DFT results

alpha-Al2O3 in R-3c, C on Al's site next to Zn on Al's site, charge -1, spin 1/2, about C1 symmetry, nucleus: Al with 6 O at 1.75 to 2.12 Å, 3.09 Å from the atom with the most spin / DD-PBE0 on HSE06 geometries (remark: the isotropic part lacks core polarization) / a_iso(²⁷Al): 15.4 MHz / ²⁷Al anisotropic hyperfine constant b (A∥ = a + 2b): 1.49 MHz
wurtzite AlN, Vac_Al-Sc_Al associate, charge -1, spin 1, about Cs symmetry, nucleus: Al with 4 N at 1.87 to 1.90 Å, 1.87 Å from the atom with the most spin, mean of 2 alike / PBEsol on HSE06 geometries (remark: the isotropic part lacks core polarization) / a_iso(²⁷Al): -11.3 MHz / ²⁷Al anisotropic hyperfine constant b (A∥ = a + 2b): 0.51 MHz